Task: estimate the r2SCAN ΔSCF on r2SCAN+rVV10 geometries result for a surface Hf atom (bonded to 6 O, and to C of the adsorbate; 3.8 Å below the adsorbate-free surface's top heavy atom) beside intact adsorbed CF2 on amorphous HfO2 with 6.7 OH per nm² (coverage 0.84 per nm²) (remark: its lab check passed, but had no case like this; one small patch, and a learned potential made the glass; partly dissociated, with a bond stretched by over 18%; its calibration, in a metal, may not carry over; at best metastable, as a reacted form is lower; a bond of the surface opens; less sure for a transition metal in a compound).
Answer: EB(Hf 4f7/2) (adsorbate-free surface E_vac = 0, calibrated to one experimental line) 20.52 eV